Simulation summary

Q: What does TM give for TaMo5W3 (Imm2)?
A: The density of states N(E) averaged over approximately EF ± 0.4 eV is 0.474 states/eV per atom.

Q: What does HSE give for Hf replacing Zr (site 2 of 2) in TiZr₄N₅ (R3̄m) (25% Hf substitution)?
A: The density of states N(E) averaged over approximately EF ± 0.4 eV is 0.284 states/eV per atom.

Task: estimate the r²SCAN result for Cd replacing Al (site 2 of 2) in Al₂NiNb (I4̄m2) (10% Cd substitution).
Answer: density of states N(E) averaged over approximately EF ± 0.4 eV 0.704 states/eV per atom

Task: estimate the vdW-DF2 result for CrV₃Se₈ (R3̄m).
Answer: density of states N(E) averaged over approximately EF ± 0.4 eV 0.652 states/eV per atom, spin polarization near the Fermi level -17.29 % and largest local magnetic moment (spin contribution) 2.283 μB

Task: estimate the r²SCAN result for LaMgSr₄ (Amm2).
Answer: density of states N(E) averaged over approximately EF ± 0.4 eV 1.366 states/eV per atom

Task: estimate the MVS result for CuSrTeO₆ (P312).
Answer: density of states N(E) averaged over approximately EF ± 0.4 eV 0.344 states/eV per atom, spin polarization near the Fermi level 62.16 % and largest local magnetic moment (spin contribution) 0.408 μB

Q: What does HSE give for a neutral Sr-on-Mg antisite (site 2 of 3) in SrCa2Mg9 (R-3m) (48-atom cell)?
A: The density of states N(E) averaged over approximately EF ± 0.4 eV is 0.513 states/eV per atom.

Task: estimate the TM result for YNi4Sb2 (P42/mnm).
Answer: density of states N(E) averaged over approximately EF ± 0.4 eV 0.801 states/eV per atom